Formula	Symmetry	Theory	Volume [Å³/atom]
Sn$_4$SbTe$_2$	R-3m, no. 166	r2SCAN+rVV10	29.8
Ba$_2$IrTaO$_6$	Fm-3m, no. 225	DFT (PBEsol)	13.1
BaAl$_2$SiO$_6$	R32, no. 155	r2SCAN meta-GGA	15.2
Ti$_6$Ta$_3$Au$_4$C$_6$	R3m, no. 160	r2SCAN meta-GGA	13.3
RbSr$_2$Mo$_2$O$_8$(OH)·H$_2$O	Cm, no. 8	r2SCAN meta-GGA	16.0
Ti$_4$Ge$_2$N$_3$	P6$_3$/mmc, no. 194	r2SCAN meta-GGA	11.9
La$_2$CuInS$_5$	Cmc2$_1$, no. 36	r2SCAN+rVV10	21.3
TaNiAs2	Pnma	r2SCAN meta-GGA	16.1
Ta$_2$W$_2$C$_3$	Pmc2$_1$, no. 26	r2SCAN meta-GGA	11.7
FeSc$_4$V$_3$O$_{16}$	P-4m2, no. 115	r2SCAN+U	11.7
KPb$_{12}$MoS$_{14}$	P1, no. 1	r2SCAN+rVV10	25.8
KBiO3	P-31c	r2SCAN meta-GGA	17.2